Computed values

a learned potential, on slabs that it relaxed and DFT didn't gives Sn₂CuSb₃ in Cc, No. 9 a Wulff-averaged surface energy from slabs optimized by a machine learning interatomic potential without DFT relaxation of 0.67 J m⁻², an area fraction of the dominant facet family in the Wulff shape (MLIP-relaxed slabs, no DFT relaxation) of 15 %, a Wulff shape flatness (MLIP-relaxed slabs, no DFT relaxation) of 1.015, a Wulff shape elongation (MLIP-relaxed slabs, no DFT relaxation) of 1.02 and a sphericity of the equilibrium crystal shape from slabs relaxed with a machine-learning potential rather than DFT of 0.98. a learned potential, on slabs that it relaxed and DFT didn't gives La₂Sn₂O₇ (lanthanum stannate) in P2₁/c, No. 14 a Wulff-averaged surface energy from slabs optimized by a machine learning interatomic potential without DFT relaxation of 1.04 J m⁻², an area fraction of the dominant facet family in the Wulff shape (MLIP-relaxed slabs, no DFT relaxation) of 28 %, a Wulff shape flatness (MLIP-relaxed slabs, no DFT relaxation) of 1.154, a Wulff shape elongation (MLIP-relaxed slabs, no DFT relaxation) of 1 and a sphericity of the equilibrium crystal shape from slabs relaxed with a machine-learning potential rather than DFT of 0.93.